First-principles data

When Sr2CoHfO6 (space group P4/mmm) is calculated with r2SCAN+U, the CIELAB lightness L* is 58, the a* is -5, the CIELAB b* is 9 and the CIE 1976 a,b chroma is 11.

We ran r²SCAN on LaNi4Ga6 (space group P-6m2) and found that its CIELAB lightness L* is 79, its a* is 3, its CIELAB b* is 8 and its CIE 1976 a,b chroma is 9.